Computed values

1. exchange reaction In(CH3)3(g) + BCl3(g) → In(CH3)2Cl(g) + BCl2CH3(g): transition-state theory with Eckart tunneling on ωB97M-V//ωB97X-D3(BJ) (remark: not checked against measurements) log₁₀ of the rate coefficient in cm³ molecule⁻¹ s⁻¹ at 100 °C in the high-pressure limit -18.1, log₁₀ of the rate coefficient in cm³ molecule⁻¹ s⁻¹ at 200 °C in the high-pressure limit -17.5, log₁₀ of the rate coefficient in cm³ molecule⁻¹ s⁻¹ at 300 °C in the high-pressure limit -17.0, log₁₀ of the rate coefficient in cm³ molecule⁻¹ s⁻¹ at 400 °C in the high-pressure limit -16.6
2. the gas-phase protolysis Al(C2H5)3 + HI → Al(C2H5)2I + C2H6: transition-state theory with Eckart tunneling on PW6B95-D3(BJ)//ωB97X-D3(BJ) (remark: the same calculation in ωB97M-V missed its lab check on rates; overstated, as the saddle lies below the reactants) log₁₀ of the rate coefficient in cm³ molecule⁻¹ s⁻¹ at 100 °C in the high-pressure limit -12.5, log₁₀ of the rate coefficient in cm³ molecule⁻¹ s⁻¹ at 200 °C in the high-pressure limit -12.7, log₁₀ of the rate coefficient in cm³ molecule⁻¹ s⁻¹ at 300 °C in the high-pressure limit -12.8, log₁₀ of the rate coefficient in cm³ molecule⁻¹ s⁻¹ at 400 °C in the high-pressure limit -12.8
3. the gas-phase ligand exchange Pt(MeCp)(CH3)3 + SiH2I2 → Pt(MeCp)(CH3)2I + SiH2ICH3: transition-state theory with Eckart tunneling on ωB97M-V//ωB97X-D3(BJ) (remark: not checked against measurements; part of the path wasn't followed, so the barrier may be higher) log₁₀ of the rate coefficient in cm³ molecule⁻¹ s⁻¹ at 100 °C in the high-pressure limit -37.5, log₁₀ of the rate coefficient in cm³ molecule⁻¹ s⁻¹ at 200 °C in the high-pressure limit -33.2, log₁₀ of the rate coefficient in cm³ molecule⁻¹ s⁻¹ at 300 °C in the high-pressure limit -30.3, log₁₀ of the rate coefficient in cm³ molecule⁻¹ s⁻¹ at 400 °C in the high-pressure limit -28.3
4. vapor-phase conversion of SiH3CH3 and OH into SiH3CH2 and H2O by an abstraction mechanism: transition-state theory with Eckart tunneling on r²SCAN-D4//ωB97X-D3(BJ) log₁₀ of the rate coefficient in cm³ molecule⁻¹ s⁻¹ at 100 °C in the high-pressure limit -9.4, log₁₀ of the rate coefficient in cm³ molecule⁻¹ s⁻¹ at 200 °C in the high-pressure limit -9.7, log₁₀ of the rate coefficient in cm³ molecule⁻¹ s⁻¹ at 300 °C in the high-pressure limit -9.9, log₁₀ of the rate coefficient in cm³ molecule⁻¹ s⁻¹ at 400 °C in the high-pressure limit -10.0
5. the gas-phase protolysis Rh(cod)Cp + HCOOH → Rh(HCOO)(cod) + CpH, cod: 1,5-cyclooctadiene: transition-state theory with Eckart tunneling on r²SCAN-D4//ωB97X-D3(BJ) (remark: the same calculation in ωB97M-V missed its lab check on rates; part of the path wasn't followed, so the barrier may be higher) log₁₀ of the rate coefficient in cm³ molecule⁻¹ s⁻¹ at 100 °C in the high-pressure limit -25.3, log₁₀ of the rate coefficient in cm³ molecule⁻¹ s⁻¹ at 200 °C in the high-pressure limit -23.2, log₁₀ of the rate coefficient in cm³ molecule⁻¹ s⁻¹ at 300 °C in the high-pressure limit -21.8, log₁₀ of the rate coefficient in cm³ molecule⁻¹ s⁻¹ at 400 °C in the high-pressure limit -20.8
6. the gas-phase oxidative addition Ir(CH2CHCH2)(CO)2 + Si2H6 → Ir(CH2CHCH2)(SiH3)2(CO)2: transition-state theory with Eckart tunneling on PBE0-D3(BJ)//ωB97X-D3(BJ) (remark: the same calculation in ωB97M-V missed its lab check on rates; may be far slower at low pressure) log₁₀ of the rate coefficient in cm³ molecule⁻¹ s⁻¹ at 100 °C in the high-pressure limit -18.2, log₁₀ of the rate coefficient in cm³ molecule⁻¹ s⁻¹ at 200 °C in the high-pressure limit -17.5, log₁₀ of the rate coefficient in cm³ molecule⁻¹ s⁻¹ at 300 °C in the high-pressure limit -17.0, log₁₀ of the rate coefficient in cm³ molecule⁻¹ s⁻¹ at 400 °C in the high-pressure limit -16.7
7. the gas-phase reaction Si(CH3)2(N(CH3)2)2 + SiH3NHSiH3 → Si(CH3)2(N(CH3)2)(N(SiH3)2) + HN(CH3)2, second reactant: a molecular model of an imide bridge; surface modeled: silicon nitride: transition-state theory with Eckart tunneling on r²SCAN-D4//ωB97X-D3(BJ) (remark: not checked against measurements) log₁₀ of the rate coefficient in cm³ molecule⁻¹ s⁻¹ at 100 °C in the high-pressure limit -32.4, log₁₀ of the rate coefficient in cm³ molecule⁻¹ s⁻¹ at 200 °C in the high-pressure limit -29.1, log₁₀ of the rate coefficient in cm³ molecule⁻¹ s⁻¹ at 300 °C in the high-pressure limit -27.0, log₁₀ of the rate coefficient in cm³ molecule⁻¹ s⁻¹ at 400 °C in the high-pressure limit -25.4
8. the gas-phase reaction CH3CH2SH + Si(OH)(OSiH3)3 → H2O + Si(OSiH3)3(SCH2CH3), second reactant: a molecular model of a lone silanol; surface modeled: silica: transition-state theory with Eckart tunneling on ωB97M-V//ωB97X-D3(BJ) (remark: not checked against measurements) log₁₀ of the rate coefficient in cm³ molecule⁻¹ s⁻¹ at 100 °C in the high-pressure limit -37.0, log₁₀ of the rate coefficient in cm³ molecule⁻¹ s⁻¹ at 200 °C in the high-pressure limit -32.8, log₁₀ of the rate coefficient in cm³ molecule⁻¹ s⁻¹ at 300 °C in the high-pressure limit -30.0, log₁₀ of the rate coefficient in cm³ molecule⁻¹ s⁻¹ at 400 °C in the high-pressure limit -28.0
9. gas-phase abstraction Co(tmeda)Cl2 + SiH3 → Co(tmeda)Cl + SiH3Cl, tmeda: tetramethylethylenediamine: transition-state theory with Eckart tunneling on ωB97M-V//ωB97X-D3(BJ) (remark: not checked against measurements; in ωB97M-V at 300 °C it's limited by collisions, so only an upper bound; overstated, as the saddle lies below the reactants) log₁₀ of the rate coefficient in cm³ molecule⁻¹ s⁻¹ at 100 °C in the high-pressure limit -9.4, log₁₀ of the rate coefficient in cm³ molecule⁻¹ s⁻¹ at 200 °C in the high-pressure limit -9.3, log₁₀ of the rate coefficient in cm³ molecule⁻¹ s⁻¹ at 300 °C in the high-pressure limit -9.4, log₁₀ of the rate coefficient in cm³ molecule⁻¹ s⁻¹ at 400 °C in the high-pressure limit -9.9
10. gas-phase formation of BCl2OCHO and HCl from BCl3 and HCOOH by protonolysis: transition-state theory with Eckart tunneling on PW6B95-D3(BJ)//ωB97X-D3(BJ) (remark: the same calculation in ωB97M-V missed its lab check on rates; overstated, as the saddle lies below the reactants) log₁₀ of the rate coefficient in cm³ molecule⁻¹ s⁻¹ at 100 °C in the high-pressure limit -14.4, log₁₀ of the rate coefficient in cm³ molecule⁻¹ s⁻¹ at 200 °C in the high-pressure limit -14.4, log₁₀ of the rate coefficient in cm³ molecule⁻¹ s⁻¹ at 300 °C in the high-pressure limit -14.3, log₁₀ of the rate coefficient in cm³ molecule⁻¹ s⁻¹ at 400 °C in the high-pressure limit -14.2
11. the gas-phase silylation Al(CH3)3 + Si2H6 → Al(SiH3)(CH3)2 + SiH3CH3: transition-state theory with Eckart tunneling on ωB97M-V//ωB97X-D3(BJ) (remark: not checked against measurements) log₁₀ of the rate coefficient in cm³ molecule⁻¹ s⁻¹ at 100 °C in the high-pressure limit -33.7, log₁₀ of the rate coefficient in cm³ molecule⁻¹ s⁻¹ at 200 °C in the high-pressure limit -29.7, log₁₀ of the rate coefficient in cm³ molecule⁻¹ s⁻¹ at 300 °C in the high-pressure limit -27.1, log₁₀ of the rate coefficient in cm³ molecule⁻¹ s⁻¹ at 400 °C in the high-pressure limit -25.2
12. the gas-phase addition WOF4 + H2 → WH(OH)F4: transition-state theory with Eckart tunneling on PW6B95-D3(BJ)//ωB97X-D3(BJ) (remark: not checked against measurements; may be far slower at low pressure) log₁₀ of the rate coefficient in cm³ molecule⁻¹ s⁻¹ at 100 °C in the high-pressure limit -38.5, log₁₀ of the rate coefficient in cm³ molecule⁻¹ s⁻¹ at 200 °C in the high-pressure limit -33.0, log₁₀ of the rate coefficient in cm³ molecule⁻¹ s⁻¹ at 300 °C in the high-pressure limit -29.3, log₁₀ of the rate coefficient in cm³ molecule⁻¹ s⁻¹ at 400 °C in the high-pressure limit -26.7
13. gas-phase addition of CH3OH to RuOF4 to form Ru(CH3O)(OH)F4: transition-state theory with Eckart tunneling on PBE0-D3(BJ)//ωB97X-D3(BJ) (remark: not checked against measurements; spin-contaminated; needs a change of spin, so may be far slower; may be far slower at low pressure) triplet-channel log₁₀[k∞(100 °C)/(cm³ molecule⁻¹ s⁻¹)] -23.2, triplet-channel log₁₀[k∞(200 °C)/(cm³ molecule⁻¹ s⁻¹)] -21.1, triplet-channel log₁₀[k∞(300 °C)/(cm³ molecule⁻¹ s⁻¹)] -19.7, triplet-channel log₁₀[k∞(400 °C)/(cm³ molecule⁻¹ s⁻¹)] -18.7
14. gas-phase reaction Hf(N(CH3)2)4 + SiH3NHSiH3 → Hf(N(SiH3)2)(N(CH3)2)3 + HN(CH3)2, second reactant: a molecular model of an imide bridge; surface modeled: silicon nitride: transition-state theory with Eckart tunneling on PW6B95-D3(BJ)//ωB97X-D3(BJ) (remark: not checked against measurements; overstated, as the saddle lies below the reactants) log₁₀ of the rate coefficient in cm³ molecule⁻¹ s⁻¹ at 100 °C in the high-pressure limit -15.9, log₁₀ of the rate coefficient in cm³ molecule⁻¹ s⁻¹ at 200 °C in the high-pressure limit -16.0, log₁₀ of the rate coefficient in cm³ molecule⁻¹ s⁻¹ at 300 °C in the high-pressure limit -16.0, log₁₀ of the rate coefficient in cm³ molecule⁻¹ s⁻¹ at 400 °C in the high-pressure limit -15.9
15. gas-phase ligand exchange SiH3N(CH3)2 + SiH3N(CH3)2 → SiH2(N(CH3)2)2 + SiH4: transition-state theory with Eckart tunneling on PW6B95-D3(BJ)//ωB97X-D3(BJ) (remark: not checked against measurements) log₁₀ of the rate coefficient in cm³ molecule⁻¹ s⁻¹ at 100 °C in the high-pressure limit -26.1, log₁₀ of the rate coefficient in cm³ molecule⁻¹ s⁻¹ at 200 °C in the high-pressure limit -24.0, log₁₀ of the rate coefficient in cm³ molecule⁻¹ s⁻¹ at 300 °C in the high-pressure limit -22.7, log₁₀ of the rate coefficient in cm³ molecule⁻¹ s⁻¹ at 400 °C in the high-pressure limit -21.7
16. the gas-phase oxidative addition RhH(CO)3 + NH3 → RhH2(NH2)(CO)3: transition-state theory with Eckart tunneling on r²SCAN-D4//ωB97X-D3(BJ) (remark: the same calculation in ωB97M-V missed its lab check on rates; may be far slower at low pressure) log₁₀ of the rate coefficient in cm³ molecule⁻¹ s⁻¹ at 100 °C in the high-pressure limit -31.6, log₁₀ of the rate coefficient in cm³ molecule⁻¹ s⁻¹ at 200 °C in the high-pressure limit -27.7, log₁₀ of the rate coefficient in cm³ molecule⁻¹ s⁻¹ at 300 °C in the high-pressure limit -25.1, log₁₀ of the rate coefficient in cm³ molecule⁻¹ s⁻¹ at 400 °C in the high-pressure limit -23.2
17. the gas-phase oxidative addition PtCl2(CO) + HCl → PtHCl3(CO): transition-state theory with Eckart tunneling on PW6B95-D3(BJ)//ωB97X-D3(BJ) (remark: the same calculation in ωB97M-V missed its lab check on rates; may be far slower at low pressure) log₁₀ of the rate coefficient in cm³ molecule⁻¹ s⁻¹ at 100 °C in the high-pressure limit -15.7, log₁₀ of the rate coefficient in cm³ molecule⁻¹ s⁻¹ at 200 °C in the high-pressure limit -15.1, log₁₀ of the rate coefficient in cm³ molecule⁻¹ s⁻¹ at 300 °C in the high-pressure limit -14.7, log₁₀ of the rate coefficient in cm³ molecule⁻¹ s⁻¹ at 400 °C in the high-pressure limit -14.4
18. gas-phase SiH2Cl2 activation by Rh(CH2CHCH2)(CO)2 through oxidative addition to yield RhH(CH2CHCH2)(SiHCl2)(CO)2: transition-state theory with Eckart tunneling on PBE0-D3(BJ)//ωB97X-D3(BJ) (remark: the same calculation in ωB97M-V missed its lab check on rates; part of the path wasn't followed, so the barrier may be higher; a lower saddle may exist; overstated, as the saddle lies below the reactants; may be far slower at low pressure) log₁₀ of the rate coefficient in cm³ molecule⁻¹ s⁻¹ at 100 °C in the high-pressure limit -15.6, log₁₀ of the rate coefficient in cm³ molecule⁻¹ s⁻¹ at 200 °C in the high-pressure limit -15.6, log₁₀ of the rate coefficient in cm³ molecule⁻¹ s⁻¹ at 300 °C in the high-pressure limit -15.6, log₁₀ of the rate coefficient in cm³ molecule⁻¹ s⁻¹ at 400 °C in the high-pressure limit -15.6
19. gas-phase ligand exchange Hf(N(CH3)2)4 + BH3 → HfH(N(CH3)2)3 + BH2N(CH3)2: transition-state theory with Eckart tunneling on r²SCAN-D4//ωB97X-D3(BJ) (remark: not checked against measurements; in ωB97M-V at 300 °C it's limited by collisions, so only an upper bound; overstated, as the saddle lies below the reactants; the pair may be trapped as a complex) log₁₀ of the rate coefficient in cm³ molecule⁻¹ s⁻¹ at 100 °C in the high-pressure limit -9.2, log₁₀ of the rate coefficient in cm³ molecule⁻¹ s⁻¹ at 200 °C in the high-pressure limit -9.2, log₁₀ of the rate coefficient in cm³ molecule⁻¹ s⁻¹ at 300 °C in the high-pressure limit -9.1, log₁₀ of the rate coefficient in cm³ molecule⁻¹ s⁻¹ at 400 °C in the high-pressure limit -9.1
20. gas-phase addition of SiH4 to MoO2Br2 to form MoH(O)(SiH3O)Br2: transition-state theory with Eckart tunneling on PW6B95-D3(BJ)//ωB97X-D3(BJ) (remark: not checked against measurements; may be far slower at low pressure) log₁₀ of the rate coefficient in cm³ molecule⁻¹ s⁻¹ at 100 °C in the high-pressure limit -24.6, log₁₀ of the rate coefficient in cm³ molecule⁻¹ s⁻¹ at 200 °C in the high-pressure limit -22.2, log₁₀ of the rate coefficient in cm³ molecule⁻¹ s⁻¹ at 300 °C in the high-pressure limit -20.6, log₁₀ of the rate coefficient in cm³ molecule⁻¹ s⁻¹ at 400 °C in the high-pressure limit -19.5
21. the gas-phase protolysis Co(CH2CHCH2)(CO)3 + HCl → CoCl(CO)3 + CH3CHCH2: transition-state theory with Eckart tunneling on PW6B95-D3(BJ)//ωB97X-D3(BJ) (remark: the same calculation in ωB97M-V missed its lab check on rates; needs a change of spin, so may be far slower) triplet-channel log₁₀[k∞(100 °C)/(cm³ molecule⁻¹ s⁻¹)] -21.1, triplet-channel log₁₀[k∞(200 °C)/(cm³ molecule⁻¹ s⁻¹)] -19.0, triplet-channel log₁₀[k∞(300 °C)/(cm³ molecule⁻¹ s⁻¹)] -17.6, triplet-channel log₁₀[k∞(400 °C)/(cm³ molecule⁻¹ s⁻¹)] -16.6
22. gas-phase silylation reaction Pt(CH3)2(CO)2 + SiH4 → Pt(SiH3)(CH3)(CO)2 + CH4: transition-state theory with Eckart tunneling on PW6B95-D3(BJ)//ωB97X-D3(BJ) (remark: not checked against measurements) log₁₀ of the rate coefficient in cm³ molecule⁻¹ s⁻¹ at 100 °C in the high-pressure limit -27.8, log₁₀ of the rate coefficient in cm³ molecule⁻¹ s⁻¹ at 200 °C in the high-pressure limit -24.8, log₁₀ of the rate coefficient in cm³ molecule⁻¹ s⁻¹ at 300 °C in the high-pressure limit -22.8, log₁₀ of the rate coefficient in cm³ molecule⁻¹ s⁻¹ at 400 °C in the high-pressure limit -21.4
23. the gas-phase reaction Si(CH3)3(OCH3) + cyclo[NHSiH2NHSiH2] → Si(CH3)3(NHSiH2NHSiH2OCH3), second reactant: a molecular model of a silazane ring of two Si; surface modeled: silicon nitride: transition-state theory with Eckart tunneling on PBE0-D3(BJ)//ωB97X-D3(BJ) (remark: not checked against measurements; a structure keeps a stray imaginary mode) log₁₀ of the rate coefficient in cm³ molecule⁻¹ s⁻¹ at 100 °C in the high-pressure limit -23.6, log₁₀ of the rate coefficient in cm³ molecule⁻¹ s⁻¹ at 200 °C in the high-pressure limit -22.2, log₁₀ of the rate coefficient in cm³ molecule⁻¹ s⁻¹ at 300 °C in the high-pressure limit -21.2, log₁₀ of the rate coefficient in cm³ molecule⁻¹ s⁻¹ at 400 °C in the high-pressure limit -20.6
24. gas-phase reaction HfCl4 + Si(OOH)(OSiH3)3 → Hf(OOSi(OSiH3)3)Cl3 + HCl, second reactant: a molecular model of a hydroperoxide; surface modeled: silica: transition-state theory with Eckart tunneling on ωB97M-V//ωB97X-D3(BJ) (remark: not checked against measurements; another of the model's groups binds in the highest saddle, which may lie too low; overstated, as the saddle lies below the reactants) log₁₀ of the rate coefficient in cm³ molecule⁻¹ s⁻¹ at 100 °C in the high-pressure limit -12.8, log₁₀ of the rate coefficient in cm³ molecule⁻¹ s⁻¹ at 200 °C in the high-pressure limit -13.5, log₁₀ of the rate coefficient in cm³ molecule⁻¹ s⁻¹ at 300 °C in the high-pressure limit -14.0, log₁₀ of the rate coefficient in cm³ molecule⁻¹ s⁻¹ at 400 °C in the high-pressure limit -14.3